Simulation summary

reaction MoHCp2* → MoH(Cp)* + (Cp)* on Mo(110) by optB88-vdW//rev-vdW-DF2 (remark: the same calculation in rev-vdW-DF2 missed its lab check; the saddle has no imaginary mode on a rigid slab) => energy barrier for the surface reaction from the adsorbed initial state 0.24 eV